DFT results

compound; space group; theory; plasma frequency [eV]; Fermi-surface rms average of v_F [×10⁵ m/s]; ρλ [×10⁻¹⁶ Ω m²]; lowest plasma frequency ω_p [eV]; largest principal value of ω_p [eV]; best-axis ρλ [×10⁻¹⁶ Ω m²]
Mg2AuBi; P4/mmm; r2SCAN; 8.13; 13.6; 10.5; 7.10; 8.59; 9.72
Ni₃Y₅; P6₃/mcm; r2SCAN; 2.49; 2.38; 19.8; 2.13; 3.08; 13.0